First-principles data

SrY2S4 (I-42d) by r2SCAN meta-GGA -> electron eff. mass (ab plane) 1.6 m0, electron effective mass along c 0.85 m0
Pb2NpTeO8 (P2_1/c, no. 14) by r2SCAN meta-GGA -> electron effective mass at 8° from the c axis 4.7 m0, effective electron mass in the b direction 4.8 m0, CB effective mass m_e* at 8° from the a* direction 40 m0